We ran BSE on r²SCAN on orthorhombic Zn2TaN3 (space group #36) and found that its linear dichroism of the N K edge is 1.09 Mb and its depth of the N K edge's first peak under the conduction band by the Bethe-Salpeter equation is -1.5 eV.

When α-TiNBr (space group Pmmn) is calculated with BSE on r²SCAN, the linear dichroism of the N K edge is 2.69 Mb and the depth of the N K edge's first peak under the conduction band by the Bethe-Salpeter equation is -0.5 eV.

We ran BSE on r²SCAN on cubic Ca3NF3 (space group #221) and found that its linear dichroism of the N K edge is 0.00 Mb and its depth of the N K edge's first peak under the conduction band by the Bethe-Salpeter equation is 0.1 eV.

When tetragonal CuPN2 (space group #122) is calculated with BSE on r²SCAN, the linear dichroism of the N K edge is 0.71 Mb and the depth of the N K edge's first peak under the conduction band by the Bethe-Salpeter equation is -1.1 eV.

We ran BSE on r²SCAN on orthorhombic CsNO3 (space group #59) and found that its linear dichroism of the N K edge is 21.11 Mb and its depth of the N K edge's first peak under the conduction band by the Bethe-Salpeter equation is 6.7 eV.

We ran BSE on r²SCAN on orthorhombic Zn2AlO2N (space group #36) and found that its linear dichroism of the N K edge is 1.37 Mb and its depth of the N K edge's first peak under the conduction band by the Bethe-Salpeter equation is -1.1 eV.

We ran BSE on r²SCAN on monoclinic YWN3 (space group #15) and found that its linear dichroism of the N K edge is 3.49 Mb and its depth of the N K edge's first peak under the conduction band by the Bethe-Salpeter equation is 0.8 eV.

When rhombohedral MgCN2 (space group #166) is calculated with BSE on r²SCAN, the linear dichroism of the N K edge is 6.68 Mb and the depth of the N K edge's first peak under the conduction band by the Bethe-Salpeter equation is 3.0 eV.

When triclinic WNCl3 (space group #2) is calculated with BSE on r²SCAN, the linear dichroism of the N K edge is 9.54 Mb and the depth of the N K edge's first peak under the conduction band by the Bethe-Salpeter equation is 1.4 eV.

When CsAg(NO3)2 (space group C2/m) is calculated with BSE on r²SCAN, the linear dichroism of the N K edge is 21.32 Mb and the depth of the N K edge's first peak under the conduction band by the Bethe-Salpeter equation is 6.1 eV.

We ran BSE on r²SCAN on ZrNF (space group P21/c) and found that its linear dichroism of the N K edge is 0.93 Mb and its depth of the N K edge's first peak under the conduction band by the Bethe-Salpeter equation is 0.3 eV.

When orthorhombic PNF2 (space group #36) is calculated with BSE on r²SCAN, the linear dichroism of the N K edge is 4.08 Mb and the depth of the N K edge's first peak under the conduction band by the Bethe-Salpeter equation is 1.8 eV.

When monoclinic HgNO2 (space group #14) is calculated with BSE on r²SCAN, the linear dichroism of the N K edge is 18.19 Mb and the depth of the N K edge's first peak under the conduction band by the Bethe-Salpeter equation is 4.8 eV.

When Si2ON2 (space group Cmc21) is calculated with BSE on r²SCAN, the linear dichroism of the N K edge is 2.92 Mb and the depth of the N K edge's first peak under the conduction band by the Bethe-Salpeter equation is 0.0 eV.

We ran BSE on r²SCAN on Cd(NH2)I (space group Pnma) and found that its linear dichroism of the N K edge is 5.80 Mb and its depth of the N K edge's first peak under the conduction band by the Bethe-Salpeter equation is 0.3 eV.

We ran BSE on r²SCAN on beta-TaON and found that its linear dichroism of the N K edge is 1.29 Mb and its depth of the N K edge's first peak under the conduction band by the Bethe-Salpeter equation is -1.0 eV.

When calcite-type NaNO3 is calculated with BSE on r²SCAN, the linear dichroism of the N K edge is 21.67 Mb and the depth of the N K edge's first peak under the conduction band by the Bethe-Salpeter equation is 7.0 eV.

When Mg5ZnN4 (space group Pmmn) is calculated with BSE on r²SCAN, the linear dichroism of the N K edge is 2.20 Mb and the depth of the N K edge's first peak under the conduction band by the Bethe-Salpeter equation is -1.3 eV.

When CuN3 (space group I41/amd) is calculated with BSE on r²SCAN, the linear dichroism of the N K edge is 7.22 Mb and the depth of the N K edge's first peak under the conduction band by the Bethe-Salpeter equation is 1.8 eV.

When wurtzite-derived Mg2SbN3 (space group Cmc21) is calculated with BSE on r²SCAN, the linear dichroism of the N K edge is 2.54 Mb and the depth of the N K edge's first peak under the conduction band by the Bethe-Salpeter equation is 0.3 eV.

When orthorhombic SiNCl (space group #29) is calculated with BSE on r²SCAN, the linear dichroism of the N K edge is 2.81 Mb and the depth of the N K edge's first peak under the conduction band by the Bethe-Salpeter equation is 0.8 eV.